First-principles data

Q: What does RPBE give for BrClH4MnO2 in Cm (remark: doubtful: it includes the strain energy of another functional's geometry)?
A: The mixing energy relative to H4MnO2Cl2 and H4MnO2Br2 in the C2/m structure is 2.601 meV/atom.